Calculations on a neutral Ga vacancy in Y3GaN (Pm-3m) (40-atom cell) with rMGGAC yield an average DOS within approximately ±0.4 eV of the Fermi level of 0.557 states/eV per atom.

Calculations on MnPtS4 (P2/m) with r2SCAN meta-GGA yield a magnetic moment of 0.50 μB per atom.

With r2SCAN meta-GGA, we obtain for a (100)-oriented surface of Cd2SnSiAs4 (I-4) (slab thickness = 14.9 Å) an electron affinity (EA) of 3.95 eV.

Calculations on neutral calcium on the lutetium site in NaCaLuH6 (P-6) (54-site supercell) with PBEsol+D3(BJ) yield a theoretical largest energy gap near the Fermi level of 2.997 eV and a theoretical energy gap between occupied and unoccupied states of 0.000 eV.

Calculations on the (100) surface of Co4Pt3 (I4/mmm) (5.3 Å film) with r2SCAN meta-GGA yield an average DOS within approximately ±0.2 eV of the Fermi level of 0.864 states/eV per atom, a spin polarisation near the Fermi level of -61.39 % and a largest atomic spin magnetic moment of 2.185 μ_B.

Calculations on a (110)-oriented surface of NH4At (P-43m) (slab thickness = 9.2 Å) with SG4 yield a theoretical smallest direct gap of 2.342 eV.

With PET-OMat-S (machine-learned potential), we obtain for the (010) surface of Ti2VSi2Ge (Cmmm) (6.4 Å film) a surface energy γ of 0.97 J/m².

With DFT (PBEsol), we obtain for a neutral missing oxygen atom in PrBi2O4I (P4/mmm) (32-site supercell) a mean radial displacement of the defect's first coordination shell (positive outward) of -0.035 Å and a maximum atomic displacement in the host lattice of 0.134 Å.

With r²SCAN+SOC, we obtain for a (110)-oriented surface of IrRh2Pt (P4/mmm) (slab thickness = 5.7 Å) a surface energy γ of 2.62 J/m².

Calculations on Cu6V2S4TeSe3 (Cm) with PET-MAD-S 1.6 (machine-learned potential) yield an atomic volume of 21.2 Å^3/atom.

Calculations on Bi2Sb2As3P (Cm) with MS-PBEl yield a theoretical energy gap of 0.00 eV.

With HSE06 hybrid DFT, we obtain for SrAuAl6 (P4/mmm) an average DOS within approximately ±0.4 eV of the Fermi level of 0.202 states/eV per atom.

With r²SCAN+rVV10, we obtain for the (11-20) surface of WMoCrC3 (P3m1) (7.1 Å film) an average DOS within approximately ±0.2 eV of the Fermi level of 0.451 states/eV per atom.

Calculations on a nitrogen dopant on an oxygen site (site 2 of 4) in silicon(IV) oxide (Pmma) (substitution level 1/24) with r2SCAN meta-GGA yield a theoretical largest energy gap near the Fermi level of 3.749 eV and a theoretical energy gap between occupied and unoccupied states of 1.633 eV. Measurements on undoped SiO2 (phase not stated) find a band gap of 9.0 eV (300 K).

With r2SCAN meta-GGA, we obtain for an iridium dopant on a tin site in A15 Mo3Sn (substitution level 1/8) a lattice parameter a of 5.079 Å, an average distance from the impurity site to the 12 nearest atoms of 2.785 Å and a volumetric strain based on volume per atom of -0.863 %.

With PBEsol+DMFT, we obtain for the (110) surface of MnGaB (Cmmm) (8.3 Å film) a largest paramagnetic-state d-shell local moment at long times of 2.466 μ_B and a maximum instantaneous local moment of a d shell of 2.905 μ_B.